DFT results

r²SCAN+rVV10 gives FE Hf0.5Zr0.5O2(111) (Pca2_1) between (111)-oriented rhodium plates with no voltage across them (6 cation planes thick, ordered alloy, fcc Rh strained to fit the film, abrupt single-domain model, polarization counted from cubic fluorite, with 1/2 H added for each outermost cation at its top interface) (remark: not checked against measurements; such voltages were far off in lab checks, mostly with the wrong sign) a built-in voltage Vbi (top minus bottom electron barrier, D = 0) of 0.03 V.